DFT results

gaseous SiMeBr⁻ (doublet, anion of: bromo(methyl)silicon) was studied in ωB97X-D3(BJ), where its Hirshfeld charge on Si equals -0.32 e, its charge on the methyl ligand from Hirshfeld population analysis equals -0.28 e, its Hirshfeld charge on Br equals -0.40 e, its Hirshfeld spin population on the Si atom equals 0.83, its Hirshfeld spin population on the methyl ligand equals 0.10 and its Hirshfeld spin population on the Br atom equals 0.07.